DFT results

Compound	Space group	Method	Result
Sn2Ru3Ta2	R3m	r2SCAN meta-GGA	CBM effective mass 0.34 m_e
CdUF6	Fm-3m	r2SCAN+U	Cd 4d electron count per atom (filled states) 9.9; VBM-referenced center of mass of the occupied Cd 4d partial DOS -7.61 eV; U 6d electron count per atom (filled states) 1.1; VBM-referenced center of mass of the occupied U 6d partial DOS -5.42 eV; U 5f electron count per atom (filled states) 2.6; VBM-referenced center of mass of the occupied U 5f partial DOS -1.20 eV